DFT results

We ran r2SCAN on MgTi5Pd6 (Immm, orthorhombic) and found that its mean net atomic charge of Mg from Bader analysis is 1.58 e, its mean net atomic charge of Ti from Bader analysis is 1.29 e and its mean net atomic charge of Pd from Bader analysis is -1.34 e.
When Rb4BrClF2 (Imma, orthorhombic) is calculated with r2SCAN+rVV10, the E_form is -2.48 eV per atom.
When 193Ir Mössbauer spectroscopy of Ca6Ir7Al16 (Fm-3m, cubic) is calculated with r2SCAN, the ⟨δ⟩ relative to Ir metal is 0.62 mm/s.
We ran r2SCAN on LiNbCoGa (F-43m, cubic) and found that its average Bader volume per Li atom is 2.8 Å^3, its average Bader volume per Nb atom is 15.6 Å^3, its average Bader volume per Co atom is 16.0 Å^3 and its average Bader volume per Ga atom is 16.6 Å^3.